DFT results

formula & method & remark & abs(ms) of the adatom from Hirshfeld partitioning, lowest-energy adsorption site [Bohr magnetons] \\
\hline
isolated Co adatom on Co(0001) carrying one N atom per four surface atoms & RPBE & the added element's arrangement is assumed & 1.32 \\